Computed values

Fe2Be3Zn [R-3m] / PBE / calculated density 5.76 g/cm3 / formation energy with respect to competing phases 130 meV atom⁻¹ / cohesive energy of the solid 3.77 eV/atom / DOS at E_F 0.38 per eV per atom
N5 Zr4 [C2/m] / r2SCAN+rVV10 / calculated density 6.11 g/cm3 / formation energy with respect to competing phases 3 meV atom⁻¹ / cohesive energy of the solid 7.23 eV/atom / DOS at E_F 0.22 per eV per atom